DFT results

[r2SCAN] reduced-density amorphous InGaZnO4 (ρ = 5.24 g cm⁻³), O atom (bonded to 1 Ga and 2 Zn; 2.81 Å from the defect) at an O vacancy holding one H (charge +1; as H on metal; the missing O was bonded to 2 Ga and 1 Zn; nearest metals Ga at 1.9 Å, Zn at 2.7 Å, Ga at 3.1 Å, Zn at 3.2 Å and Ga at 3.3 Å) (remark: not checked against measurements; a learned potential made the glass; without the cell's charged background, about 0.2 eV higher per unit of positive charge; with the core hole its sign may differ): initial-state O 1s binding-energy shift (relative to its element's mean in the defect-free film) = -0.16 eV, initial-state O 1s binding-energy shift (relative to the same atom without the defect) = -0.07 eV